Simulation summary

Q: What does non-SCC DFTB (tight binding) give for tetragonal silicon(IV) oxide in I4₁/amd, tetragonal?
A: The energy difference ΔE with respect to the P1 phase is 286.2 meV/atom.